formula & space group & theory & theoretical GLLB-SC direct–fundamental gap difference [eV] \\
\hline
Li6FeH8 & Fm-3m & GLLB-SC & 0.00 \\
BiInTe & Pnma, #62 & GLLB-SC & 0.01 \\
In$_3$AlP$_4$ & P-43m, #215 & GLLB-SC & 0.00 \\
SiAs4Se8 & F-43m & GLLB-SC & 0.65 \\
orthorhombic Sr$_2$Si & - & GLLB-SC & 0.00 \\
Na$_2$ZnGeO$_4$ & Pc, #7 & GLLB-SC & 0.06 \\
Mg$_2$FeH$_6$ & Fm-3m, #225 & GLLB-SC & 0.00 \\